Calculated properties

| Crystal | Case | Method | Remark | Thermodynamic threshold (T = 0 K) [eV] |
|---|---|---|---|---|
| the gas-phase dissociative ionization e⁻ + MoO2FCl → MoO2Cl + F⁺ + 2 e⁻ | - | ωB97M-V//ωB97X-D3(BJ) | not checked against measurements | 22.91 |
| gas-phase ion-pair formation e⁻ + In(hfac) → In⁺ + hfac⁻ + e⁻ | hfac: hexafluoroacetylacetonato | r²SCAN-D4//ωB97X-D3(BJ) | not checked against measurements | 6.16 |
| gas-phase ion-pair dissociation e⁻ + CH$_2$CHO → CHCHO⁺ (rearranged) + H⁻ + e⁻ | parent molecule: vinoxy radical | PBE0-D3(BJ)//ωB97X-D3(BJ) | not checked against measurements | 10.49 |
| dissociative attachment of a free electron to WS$_2$ (gas phase, products WS⁻ and S) | - | r²SCAN-D4//ωB97X-D3(BJ) | not checked against measurements; a ground state's spin is unsure | 4.04 |
| the gas-phase dissociative electron attachment e⁻ + BCl2(NEtMe) → BCl(NEtMe) + Cl⁻ | - | PBE0-D3(BJ)//ωB97X-D3(BJ) | not checked against measurements | 1.55 |
| gas-phase dissociative ionization e⁻ + SbH2(NEtMe) → SbH(NEtMe)⁺ + H + 2 e⁻ | - | PBE0-D3(BJ)//ωB97X-D3(BJ) | not checked against measurements | 9.18 |
| gas-phase dissociative ionization e⁻ + TaCl3(OMe) → TaCl3⁺ + OCH3 + 2 e⁻ | - | r²SCAN-D4//ωB97X-D3(BJ) | not checked against measurements | 11.91 |
| the gas-phase ion-pair formation e⁻ + MoCp2H → MoCp2⁺ + H⁻ + e⁻ | - | ωB97M-V//ωB97X-D3(BJ) | not checked against measurements | 7.71 |